Simulation summary

DFT (PBE) predicts that tetragonal strontium carbide (+3% uniaxial strain along [001], other dimensions held) has a mean distance to the nearest neighbour of 1.801 Å, a shortest distance from C to its first shell of neighbours of 1.265 Å and a longest distance from C to its first shell of neighbours of 1.265 Å.
DFT (PBEsol) gives Fe3CoNi8 [Pmmm] (-2.25% biaxial strain in the (100) plane, other dimensions held) a mean distance to the nearest neighbour of 2.408 Å, a shortest distance from Fe to its first shell of neighbours of 2.399 Å and a longest distance from Fe to its first shell of neighbours of 2.442 Å.
PBE+D3(BJ) gives MoTaS4 [Cm] (+1.5% biaxial strain in the (100) plane, other dimensions held) a mean distance to the nearest neighbour of 2.431 Å, a shortest distance from Mo to its first shell of neighbours of 2.426 Å and a longest distance from Mo to its first shell of neighbours of 2.430 Å.
DFT (PBEsol) predicts that Sc2Zn3O6 [R3m] (on the lattice of Zn3In2O6) has a mean distance to the nearest neighbour of 2.011 Å and a mean distance from the Sc site to its first shell of neighbours of 2.124 Å.